{"compound": "surface reaction SiHCl_ads → SiH_ads + Cl_ads on single-crystal Rh(100)", "method": "optB88-vdW//rev-vdW-DF2", "remark": "not checked against measurements", "ΔEr (each adsorbed species calculated separately) [eV]": -1.17}
{"compound": "CO2* → CO* + O* step on an Ir(111) surface pre-dosed with 7.8 CO per nm²", "system": "in-plane cell area 1.03 nm²", "method": "r²SCAN+rVV10//rev-vdW-DF2", "remark": "not checked against measurements; the layer rearranges into a higher form than its reference, and a lower one may exist", "ΔEr (each adsorbed species calculated separately) [eV]": -0.24}
{"compound": "α-cristobalite SiO2(101) surface with a single-silanol density of 4.9 nm⁻²", "system": "reaction O-H* + Mn(iPr-amd)2 → O-Mn(iPr-amd)* + HiPr-amd (first ligand exchange; iPr-amd = N,N'-diisopropylacetamidinato), A = 1.63 nm² per surface cell", "method": "r²SCAN+rVV10", "remark": "not checked against measurements; a second program differs on some of this step's energies", "energy of reaction between isolated reactants and isolated products [eV]": -0.81, "ΔE_rxn from the separated reactants to the adsorbed products, prior to desorption [eV]": -1.69, "E_des of the gaseous product [eV]": 0.87}